(1-102)-oriented α-Al2O3 with 8.2 HBr/nm² adsorbed on a previously adsorbate-free surface, 1.22 nm² slab cell
functional: r2SCAN+rVV10
remark: a rebuilt layer, which a real surface needn't reach; from a provisional projection
avg. ICOHP(O–Al) before modification (intact back bonds, lifted surface O bound to 1 added H): -6.09 eV
mean ICOHP of unbroken O–Al backbonds after surface modification (lifted surface O bound to 1 added H): -4.97 eV

HCl-loaded (8.6 per nm²) AlN(10-10) with one NH2 bound to each top Al and one H bound to each top N, 0.93 nm² slab cell
functional: r2SCAN+rVV10
remark: a rebuilt layer, which a real surface needn't reach; from a provisional projection
initial-state average ICOHP of the back bonds to Al left unbroken, for surface N that gains 1 added H neighbors: -5.67 eV
average N-Al back-bond ICOHP after surface modification (unbroken bonds, surface N with 1 added H): -5.53 eV